Formula; Symmetry; Functional; Result
β-Ge3N4; P63/m; DFT-r2SCAN; "band gap's slope at 300 K (by thermal expansion) -0.06 meV/K; band gap's zero point shift (by thermal expansion) -78 meV; band gap's shift at 300 K (by thermal expansion) -84 meV"
cubic CeO2; -; DFT-r2SCAN; "band gap's slope at 300 K (by vibrations at a fixed lattice) -0.36 meV/K; band gap's zero point shift (by vibrations at a fixed lattice) -354 meV; band gap's shift at 300 K (by vibrations at a fixed lattice) -400 meV"
monoclinic In2O7Si2; C2/m, No. 12; DFT-r2SCAN; "band gap's slope at 300 K -1.11 meV/K; band gap's zero point shift -698 meV; band gap's shift at 300 K -887 meV; band gap's change from 0 to 300 K -189 meV; mean electronic permittivity 3.20"
orthorhombic O5PbTi2; Pmmn, No. 59; DFT-r2SCAN; "band gap's slope at 300 K (by vibrations at a fixed lattice) -0.82 meV/K; band gap's zero point shift (by vibrations at a fixed lattice) -478 meV; band gap's shift at 300 K (by vibrations at a fixed lattice) -627 meV"
orthorhombic AsCa3N; Pnma, No. 62; DFT-r2SCAN; "band gap's slope at 300 K (by vibrations at a fixed lattice) -0.06 meV/K; band gap's zero point shift (by vibrations at a fixed lattice) -92 meV; band gap's shift at 300 K (by vibrations at a fixed lattice) -93 meV"
Mg2SiSe4; Pnma; DFT-r2SCAN; "band gap's slope at 300 K -0.52 meV/K; band gap's zero point shift -139 meV; band gap's shift at 300 K -234 meV; band gap's change from 0 to 300 K -95 meV; mean electronic permittivity 5.50"
monoclinic In2Li2S6Si; Cc, No. 9; DFT-r2SCAN; "band gap's slope at 300 K -0.84 meV/K; band gap's zero point shift -201 meV; band gap's shift at 300 K -368 meV; band gap's change from 0 to 300 K -167 meV; mean electronic permittivity 4.70"
cristobalite-type BPO4; I-4; DFT-r2SCAN; "band gap's slope at 300 K (by thermal expansion) -0.05 meV/K; band gap's zero point shift (by thermal expansion) -47 meV; band gap's shift at 300 K (by thermal expansion) -52 meV"
monoclinic ordered Ga0.75Al0.25N; Pm, No. 6; DFT-r2SCAN; "band gap's slope at 300 K (by thermal expansion) -0.09 meV/K; band gap's zero point shift (by thermal expansion) -58 meV; band gap's shift at 300 K (by thermal expansion) -70 meV"
PtS; P42/mmc; DFT-r2SCAN; "band gap's slope at 300 K (by thermal expansion) -0.11 meV/K; band gap's zero point shift (by thermal expansion) -22 meV; band gap's shift at 300 K (by thermal expansion) -43 meV"
4H-SiC; P63mc; DFT-r2SCAN; "band gap's slope at 300 K (by thermal expansion) -0.01 meV/K; band gap's zero point shift (by thermal expansion) -6 meV; band gap's shift at 300 K (by thermal expansion) -7 meV"
tetragonal ordered InAs0.5P0.5; I-42d, No. 122; DFT-r2SCAN; "band gap's slope at 300 K (by vibrations at a fixed lattice) -0.21 meV/K; band gap's zero point shift (by vibrations at a fixed lattice) -32 meV; band gap's shift at 300 K (by vibrations at a fixed lattice) -81 meV"